Calculated properties

Task: estimate the transition-state theory on optB88-vdW//r2SCAN+rVV10 result for the reaction Ru(CO)3(tmm·H)* + H2 → Ru(CO)2(tmm·H)(H2)* + CO on a-SiO₂ (4.1 OH/nm²) after the reaction O-H* + Ru(tmm)(CO)₃ → O-Ru(CO)₃(tmm·H)* (1.45 nm² supercell, gas pressure 10 Pa) (remark: not checked against measurements; a lower path may exist; one patch of a glass that a learned potential made; the ligand could probably leave far faster unaided; the slab has a lower form; with estimated vibrations).
Answer: log10 of the rate constant of the reaction from the adsorbed state in s⁻¹ (250 °C) -3.0

Task: estimate the transition-state theory on HSE06-D3(BJ)//r2SCAN+rVV10 result for the reaction RuO4 → RuO4* (in which the surface's N-Si bond parts) on amorphous Si₃N₄ with 4.3 × 10¹⁴ F/cm² and 4.3 × 10¹⁴ NH/cm² (1.16 nm² supercell, gas pressure 10 Pa) (remark: r2SCAN+rVV10 missed its lab check on sticking probabilities; its edge-sharing tetrahedra may be unusually reactive; its electronic state is in doubt; one patch of a glass that a learned potential made; the slab has a lower form; with estimated vibrations).
Answer: log10 of the rate constant of the reaction from the adsorbed state in s⁻¹ (250 °C) -3.1

Task: estimate the transition-state theory on rev-vdW-DF2//r2SCAN+rVV10 result for the reaction [C5H9O2]* + HfCp(NMe2)3 → NMe2* + [C5H9O2]Hf(C5H5)(NMe2)2* (HfCp(NMe2)3 = (cyclopentadienyl)tris(dimethylamido)hafnium) at a full inhibitor layer of pivalic acid (bound by tBuCOOH + OH* → C5H9O2* + H2O; 3.3 per nm²) on amorphous HfO₂ with 6.7×10¹⁴ OH/cm² (1.19 nm² supercell, gas pressure 10 Pa) (remark: not checked against measurements; from a constrained structure, not a true saddle; one patch of a glass that a learned potential made; with estimated vibrations).
Answer: log10 of the rate constant of the reaction from the adsorbed state in s⁻¹ (250 °C) -21.6

Task: estimate the transition-state theory on HSE06-D3(BJ)//r2SCAN+rVV10 result for the reaction HfCp2Me2 → Hf(C5H5)2Me* + Me* (HfCp2Me2 = bis(cyclopentadienyl)dimethylhafnium) on amorphous Al₂O₃ with 7.2×10¹⁴ OH/cm² (1.11 nm² supercell, gas pressure 10 Pa) (remark: r2SCAN+rVV10 missed its lab check on sticking probabilities; includes a surface proton's move; one patch of a glass that a learned potential made; other bonds change too; the slab has a lower form; with estimated vibrations).
Answer: log10 of the rate constant of the reaction from the adsorbed state in s⁻¹ (250 °C) 2.2

Q: What does transition-state theory on ωB97M-V//r2SCAN+rVV10 give for the reaction O-H* + Ru(PhEt)(Et-chd) → O-Ru(Et-chd)(PhEt·H)* (Ru(PhEt)(Et-chd) = (1-ethyl-1,4-cyclohexadiene)(ethylbenzene)ruthenium) on amorphous Ta₂O₅ with 4.7×10¹⁴ OH/cm² (1.27 nm² supercell, gas pressure 10 Pa) (remark: r2SCAN+rVV10 missed its lab check on sticking probabilities; a lower path may exist; one patch of a glass that a learned potential made; the slab has a lower form; with estimated vibrations)?
A: The log10 of the rate constant of the reaction from the adsorbed state in s⁻¹ (250 °C) is 0.3.

Task: estimate the transition-state theory on optB88-vdW//r2SCAN+rVV10 result for the reaction [C5H7O2]* + Mo(CO)6 → [C5H7O2]Mo(CO)5* + CO at a full inhibitor layer of acetylacetone (enol) (bound by Hacac → C5H7O2* + ½ H2; 2.7 per nm²) on clean W(110) (1.48 nm² supercell, gas pressure 10 Pa) (remark: not checked against measurements; with estimated vibrations).
Answer: log10 of the rate constant of the reaction from the adsorbed state in s⁻¹ (250 °C) -8.0

Q: What does transition-state theory on rev-vdW-DF2//r2SCAN+rVV10 give for the reaction MoCl5 → MoCl4* + Cl* at a full inhibitor layer of acetone (bound by acetone → C3H5O* + ½ H2; 4.6 per nm²) on clean Mo(110) (1.54 nm² supercell, gas pressure 10 Pa) (remark: not checked against measurements; each molecule is taken to wait as the bound ion; from a constrained structure, not a true saddle; the adsorbed precursor is ionized, so this holds only at about one per cell; the inhibitors move aside, over an unknown barrier; with estimated vibrations)?
A: The log10 of the rate constant of the reaction from the adsorbed state in s⁻¹ (400 °C) is 7.6.

Q: What does transition-state theory on rev-vdW-DF2//r2SCAN+rVV10 give for the reaction Hf(NMe2)4 → Hf(NMe2)3* + NMe2* (Hf(NMe2)4 = tetrakis(dimethylamido)hafnium) at a full inhibitor layer of (dimethylamino)trimethylsilane (bound by SiMe3(NMe2) → SiC5H14N* + ½ H2; 2.0 per nm²), less one molecule per cell, on clean Co(0001) (1.47 nm² supercell, gas pressure 10 Pa) (remark: not checked against measurements; an unconfirmed saddle; the inhibitors move aside, over an unknown barrier; with estimated vibrations)?
A: The log10 of the rate constant of the reaction from the adsorbed state in s⁻¹ (250 °C) is 10.9, the log10 of the reverse rate constant in s⁻¹ (250 °C) is 9.0 and the log10 of the forward rate per site in s⁻¹, ignoring the reverse reaction (250 °C) is 4.0.

Task: estimate the transition-state theory on optB88-vdW//r2SCAN+rVV10 result for the reaction [CHO2]* + MoO2Cl2 → Cl* + [CHO2]MoO2Cl* at a full inhibitor layer of HCOOH (bound by HCOOH → CHO2* + ½ H2; 5.6 per nm²), less one molecule per cell, on clean (100) surface of TiN (1.78 nm² supercell, gas pressure 10 Pa) (remark: not checked against measurements; with estimated vibrations).
Answer: log10 of the rate constant of the reaction from the adsorbed state in s⁻¹ (400 °C) 5.6

Q: What does transition-state theory on rev-vdW-DF2//r2SCAN+rVV10 give for the reaction CoCp(CO)2 → CoCp(CO)2* (between the inhibitors; CoCp(CO)2 = dicarbonyl(cyclopentadienyl)cobalt) at a full inhibitor layer of bis(dimethylamino)dimethylsilane (bound by SiMe2(NMe2)2 → SiC6H17N2* + ½ H2; 1.9 per nm²) on bare Ru(0001) (1.57 nm² cell, gas at 10 Pa) (remark: not checked against measurements; from a constrained structure, not a true saddle; the inhibitors move aside, over an unknown barrier; the top may be a constrained point on the way into the layer; with estimated vibrations)?
A: The log10 of the rate constant of the reaction from the adsorbed state in s⁻¹ (250 °C) is 8.2.

Q: What does transition-state theory on HSE06-D3(BJ)//r2SCAN+rVV10 give for the reaction Mo(MeCp)(CO)2(NO) → Mo(CO)2(NO)* + MeCp* (Mo(MeCp)(CO)2(NO) = dicarbonyl(methylcyclopentadienyl)(nitrosyl)molybdenum) on Cu2O(100) with 5.6 bridging OH per nm² (a model of copper's native oxide) (1.43 nm² cell, gas at 10 Pa) (remark: r2SCAN+rVV10 missed its lab check on sticking probabilities; with estimated vibrations)?
A: The log10 of the rate constant of the reaction from the adsorbed state in s⁻¹ (250 °C) is -5.1.

Task: estimate the transition-state theory on rev-vdW-DF2//r2SCAN+rVV10 result for the reaction [C5H7N2]* + Ru(tmm)(CO)3 → [C5H7N2]Ru(tmm)(CO)2* + CO (Ru(tmm)(CO)3 = tricarbonyl(trimethylenemethane)ruthenium) at a full inhibitor layer of 1,3-dimethylimidazol-2-ylidene (bound by IMe → C5H7N2* + ½ H2; 3.4 per nm²), less one molecule per cell, on clean Cu(111) (1.48 nm² supercell, gas pressure 10 Pa) (remark: not checked against measurements; from a constrained structure, not a true saddle; with estimated vibrations).
Answer: log10 of the rate constant of the reaction from the adsorbed state in s⁻¹ (250 °C) -18.0